{"compound": "BiTeO", "space_group": "I4/mmm", "method": "PBEsol", "elastic constant C33 [GPa]": 100.1, "elastic constant C44 [GPa]": 3.89, "Poisson's ratio (Hill average)": 0.402}
{"compound": "SbRuO3", "space_group": "R3c", "method": "PBEsol", "elastic constant C33 [GPa]": 179.3, "elastic constant C44 [GPa]": 101.6, "highest zone-centre vibration of the computed cell [cm⁻¹]": 581.7, "Poisson's ratio (Hill average)": 0.324, "longitudinal speed of sound in a polycrystal [km/s]": 5.610, "transverse speed of sound in a polycrystal [km/s]": 2.860}
{"compound": "ZrMoIr6", "space_group": "P4/mmm", "method": "PBEsol", "elastic constant C33 [GPa]": 555.0, "elastic constant C44 [GPa]": 260.6, "Poisson's ratio (Hill average)": 0.236, "longitudinal speed of sound in a polycrystal [km/s]": 5.689, "transverse speed of sound in a polycrystal [km/s]": 3.342, "elastic Debye temperature [K]": 450.0}
{"compound": "Ti2V2W3", "space_group": "R-3m", "method": "PBEsol", "elastic constant C33 [GPa]": 305.0, "elastic constant C44 [GPa]": 72.96, "Poisson's ratio (Hill average)": 0.359, "longitudinal speed of sound in a polycrystal [km/s]": 5.108, "transverse speed of sound in a polycrystal [km/s]": 2.395, "elastic Debye temperature [K]": 326.2}
{"compound": "MgLaPd2Ge", "space_group": "I-4m2", "method": "PBEsol", "elastic constant C33 [GPa]": 110.0, "elastic constant C44 [GPa]": 19.70, "Drude plasma energy (mean over directions) [eV]": 4.217, "Drude plasma energy (in the basal plane) [eV]": 4.718, "Drude plasma energy (along c) [eV]": 2.973, "resistivity times mean free path, ρλ (mean over directions) [10⁻¹⁶ Ω m²]": 13.05}
{"compound": "Sr2IrZnC", "space_group": "P4/mmm", "method": "PBEsol", "elastic constant C33 [GPa]": 354.8, "elastic constant C44 [GPa]": 22.19, "Drude plasma energy (mean over directions) [eV]": 4.511, "Drude plasma energy (in the basal plane) [eV]": 3.457, "Drude plasma energy (along c) [eV]": 6.095, "resistivity times mean free path, ρλ (mean over directions) [10⁻¹⁶ Ω m²]": 15.26}
{"compound": "Ta3Cr2", "space_group": "R-3m", "method": "HSE06", "elastic constant C33 [GPa]": 286.8, "elastic constant C44 [GPa]": 137.8, "Poisson's ratio (Hill average)": 0.313, "longitudinal speed of sound in a polycrystal [km/s]": 5.018, "transverse speed of sound in a polycrystal [km/s]": 2.619, "elastic Debye temperature [K]": 350.9}
{"compound": "Ta4Mo3", "space_group": "I4/mmm", "method": "PBEsol", "elastic constant C33 [GPa]": 372.9, "elastic constant C44 [GPa]": 56.78, "Poisson's ratio (Hill average)": 0.362, "longitudinal speed of sound in a polycrystal [km/s]": 4.804, "transverse speed of sound in a polycrystal [km/s]": 2.232, "elastic Debye temperature [K]": 294.1}
{"compound": "PdInNiSn2", "space_group": "P3m1", "method": "PBEsol", "elastic constant C33 [GPa]": 136.4, "elastic constant C44 [GPa]": 26.18, "Poisson's ratio (Hill average)": 0.405, "longitudinal speed of sound in a polycrystal [km/s]": 3.829, "transverse speed of sound in a polycrystal [km/s]": 1.528, "elastic Debye temperature [K]": 191.6}
{"compound": "Ba2WO4", "space_group": "I4/mmm", "method": "HSE06", "elastic constant C33 [GPa]": 191.1, "elastic constant C44 [GPa]": 45.13, "Poisson's ratio (Hill average)": 0.295, "longitudinal speed of sound in a polycrystal [km/s]": 5.298, "transverse speed of sound in a polycrystal [km/s]": 2.858, "elastic Debye temperature [K]": 382.1}
{"compound": "Ba2NbSnO6", "space_group": "P4/mmm", "method": "PBEsol", "elastic constant C33 [GPa]": 231.6, "elastic constant C44 [GPa]": 73.93, "Poisson's ratio (Hill average)": 0.209, "longitudinal speed of sound in a polycrystal [km/s]": 5.697, "transverse speed of sound in a polycrystal [km/s]": 3.454, "elastic Debye temperature [K]": 470.2}
{"compound": "Mo3N2", "space_group": "R-3m", "method": "PBEsol", "elastic constant C33 [GPa]": 697.7, "elastic constant C44 [GPa]": 141.9, "Poisson's ratio (Hill average)": 0.300, "longitudinal speed of sound in a polycrystal [km/s]": 7.674, "transverse speed of sound in a polycrystal [km/s]": 4.102, "elastic Debye temperature [K]": 613.2}
{"compound": "AgLi2LaP2", "space_group": "P-3m1", "method": "PBEsol", "elastic constant C33 [GPa]": 139.0, "elastic constant C44 [GPa]": 30.32, "Poisson's ratio (Hill average)": 0.337, "longitudinal speed of sound in a polycrystal [km/s]": 4.489, "transverse speed of sound in a polycrystal [km/s]": 2.224, "elastic Debye temperature [K]": 286.8}
{"compound": "LaCuIrP2", "space_group": "I-4m2", "method": "HSE06", "elastic constant C33 [GPa]": 199.7, "elastic constant C44 [GPa]": 97.67, "Poisson's ratio (Hill average)": 0.272, "longitudinal speed of sound in a polycrystal [km/s]": 5.038, "transverse speed of sound in a polycrystal [km/s]": 2.818, "elastic Debye temperature [K]": 366.7}
{"compound": "Y6NbO12", "space_group": "R-3", "method": "PBEsol", "elastic constant C33 [GPa]": 277.2, "elastic constant C44 [GPa]": 57.66, "Poisson's ratio (Hill average)": 0.323, "longitudinal speed of sound in a polycrystal [km/s]": 6.768, "transverse speed of sound in a polycrystal [km/s]": 3.460, "elastic Debye temperature [K]": 487.3}
{"compound": "Zr3HfZn4", "space_group": "P4/mmm", "method": "PBEsol", "elastic constant C33 [GPa]": 154.9, "elastic constant C44 [GPa]": 80.49, "Poisson's ratio (Hill average)": 0.313, "longitudinal speed of sound in a polycrystal [km/s]": 4.756, "transverse speed of sound in a polycrystal [km/s]": 2.480, "elastic Debye temperature [K]": 317.0}